Simulation summary

With rev-vdW-DF2//r2SCAN+rVV10, we obtain for the etch step (*O)2SiF2 + CHF3(g) → (*O)SiF3 + *OCHF2 (CHF3 breaking the Si-O back bond; once the site has reacted with 1 HF) on low-cristobalite SiO2(101) carrying 4.9 single silanol (≡Si–OH) sites per nm² (1.63 nm² cell) (remark: not checked against measurements) an energy of adsorption before reaction (negative = favourable) of -0.24 eV, an energy of reaction (infinitely separated reactants to product) of 0.04 eV and a reaction energy E_rxn of product formation at the best site located, referenced to infinitely separated reactants of -0.09 eV. Calculations on the reaction PH3(g) + H* → PH2* + H2(g) (exchange with a surface group; the two bonds swap partners) at a surface Ge atom on H-covered Ge(001)-2×1 (2.56 nm² cell) with r2SCAN+rVV10 (remark: not checked against measurements) yield a ΔE_ads before reaction (negative if bound) of -0.23 eV, a reaction energy after desorption of the gaseous product, relative to the separated reactants of -0.32 eV, a ΔE_rxn from the separated reactants to the adsorbed products, prior to desorption of -0.34 eV and an E_des (product) of 0.02 eV. With HSE06-D3(BJ)//r2SCAN+rVV10 with a ωB97M-V cluster correction, we obtain for the etch step (*Si)2(*SiF)SiF + CF2(g) → (*Si)2SiF-CF2-*SiF (CF2 inserting into the Si-Si dimer bond) on Si(100)(2×1) with two F atoms per dimer (one on each Si) (1.18 nm² cell) (remark: not checked against measurements) an energy of adsorption before reaction (negative = favourable) of -0.30 eV and an energy of reaction (infinitely separated reactants to product) of -2.46 eV. With HSE06-D3(BJ)//r2SCAN+rVV10, we obtain for the etch step (*Ge)2(*GeH)SiH + Cl2(g) → (*Ge)2SiHCl + *GeHCl (Cl2 breaking the Si-Ge dimer bond) on Si0.5Ge0.5(100)-(2×1), with one H on each dimer atom (at a site where one Si atom starts bonded to H at 1.49, Ge at 2.38, Ge at 2.39, Ge at 2.44 Å, 1.22 nm² cell) (remark: not checked against measurements; one random arrangement of the alloy) an adsorption energy of the reactant in the initial state, negative when bound of -0.24 eV, a product energy with respect to the separated reactants of -3.20 eV and a reaction energy ΔE = E(product) − E(separated reactants), most favorable site found of -3.37 eV. Calculations on the ligand transfer F* + BBr3 → Br* + BFBr2, which hands Br to a top Zn atom (originally bonded to 4 F and 1 O) on fluorinated ZnO(10-10) in the wurtzite structure, 11.9×10¹⁴ F/cm² (1.34 nm² cell) with r2SCAN+rVV10 (remark: not checked against measurements; the surface is metastable, as it has a lower form) yield an adsorption energy of the reactant in the initial state, negative when bound of -1.30 eV, a ΔEr from isolated reactants to desorbed products of -1.40 eV, a ΔE_rxn (separated reactants → adsorbed products, before desorption) of -2.53 eV and a reaction energy of the product desorption step of 1.13 eV. With RPBE//r2SCAN+rVV10, we obtain for the reaction In(CH3)3(g) → In(CH3)2* + CH3* (dissociative adsorption; In(CH3)2 goes to the P atom and CH3 to the In atom) at the two atoms of one dimer (bare In and bare P) on clean InP(001) with the (2×4) mixed-dimer reconstruction (2.77 nm² cell) (remark: not checked against measurements) a ΔE_ads before reaction (negative if bound) of -0.15 eV and an E_rxn (product vs. separated reactants) of -0.66 eV. Calculations on the etch step *Ga + *OH + HF(g) → *Ga-F + H2O(g) (HF turning OH into H2O) on GaAs(110), with one OH on each top Ga and one H on each top As (1.35 nm² cell) with ωB97M-V//r2SCAN+rVV10 (remark: not checked against measurements; the surface is metastable, as it has a lower form) yield an adsorption energy of the reactant in the initial state, negative when bound of -0.80 eV, a ΔEr from isolated reactants to desorbed products of -0.38 eV, a ΔE_rxn (separated reactants → adsorbed products, before desorption) of -0.87 eV and a reaction energy of the product desorption step of 0.50 eV. With RPBE//r2SCAN+rVV10, we obtain for the ligand transfer O* + CCl4 → O-CCl3* + Cl*, which hands Cl to a top Al atom (originally bonded to 3 O) on clean (0001)-oriented α-Al2O3 slab (1.37 nm² cell) (remark: not checked against measurements) an adsorption energy of the reactant in the initial state, negative when bound of 0.10 eV. With rev-vdW-DF2//r2SCAN+rVV10, we obtain for the reaction N-Zr(C5H5)(NMe2)2* + NH3 → N-Zr(C5H5)(NH2)(NMe2)* + HNMe2 (co-reactant's ligand exchange; following N-H* + ZrCp(NMe2)3 → N-Zr(C5H5)(NMe2)2* + HNMe2; the grafted Zr is bonded to one NH of the surface) on β-Si3N4 (0001) surface with NH2 and NH densities of 6.0 and 6.0 nm⁻², respectively (1.50 nm² cell) (remark: not checked against measurements) a ΔE_ads before reaction (negative if bound) of -0.30 eV, a reaction energy after desorption of the gaseous product, relative to the separated reactants of 0.14 eV, an energy of the separated products relative to the separated reactants, at the best site found of -0.10 eV, a ΔE_rxn from the separated reactants to the adsorbed products, prior to desorption of 0.10 eV and an E_des (product) of 0.04 eV. With r2SCAN+rVV10, we obtain for the reaction NH2(g) + H* → NH3(g) (abstraction by a radical) at a surface Si atom on SiC (4H polytype, (0001) face, H-covered) (0.98 nm² cell) (remark: not checked against measurements) a pre-reaction adsorption energy (negative = energetically favorable) of -0.13 eV, a ΔE from infinitely separated reactants to infinitely separated products of -0.88 eV, an energy of the adsorbed products relative to the separated reactants, prior to desorption of -1.01 eV and an energy cost of releasing the product molecule from the surface into the gas phase of 0.13 eV. With RPBE//r2SCAN+rVV10, we obtain for the reaction OH* + EtSH → SEt* + H2O (surface group's replacement) on hydroxylated hexagonal La2O3(0001), with 10.0 OH per nm² (1.20 nm² cell) (remark: not checked against measurements) a ΔE_ads before reaction (negative if bound) of 0.08 eV.